First-principles data

crystal & case & theory & remark & result \\
\hline
amorphous 3:2:1 indium-gallium-zinc oxide & O atom (bonded to 2 In, 1 Ga and 1 Zn at 1.97 to 2.19 Å), defect-free, quenched sample 6 & LAK on r²SCAN geometries & such values missed their lab check; a learned potential made the glass & quadrupole coupling C_Q of ¹⁷O 1.74 MHz \\
amorphous In-Zn-O with In:Zn = 1:1 & O atom (bonded to 1 In and 3 Zn; 3.24 Å from the defect) at an O vacancy (charge 0; the missing O was bonded to 1 In and 3 Zn; nearest metals In at 1.9 Å, Zn at 2.0 Å, Zn at 2.3 Å, Zn at 2.4 Å and In at 2.9 Å) & r2SCAN & such values missed their lab check; a learned potential made the glass; it may ionize in a larger cell & quadrupole coupling C_Q of ¹⁷O 2.33 MHz; field-gradient asymmetry η 0.72 \\
amorphous In-Ga-O with In:Ga = 3:1 & O atom (bonded to 3 In and 1 Ga; 3.64 Å from the defect) at an O vacancy (charge +2; the missing O was bonded to 3 In; nearest metals In at 2.2 Å, In at 2.3 Å, In at 2.4 Å, Ga at 3.6 Å and Ga at 3.8 Å) & HSE06 on r²SCAN geometries & such values missed their lab check; a learned potential made the glass; includes a lasting rearrangement of the glass & quadrupole coupling C_Q of ¹⁷O 3.03 MHz \\
amorphous Ga-Zn oxide (Ga:Zn = 1:1) & O atom (bonded to 1 Ga and 3 Zn; 3.07 Å from the defect) at interstitial H (charge +1; as a hydroxyl; nearest metals Ga at 2.4 Å, Zn at 2.6 Å, Zn at 2.6 Å, Ga at 2.6 Å and Zn at 2.7 Å) & HSE06 on r²SCAN geometries & such values missed their lab check; a learned potential made the glass & quadrupole coupling C_Q of ¹⁷O 2.18 MHz \\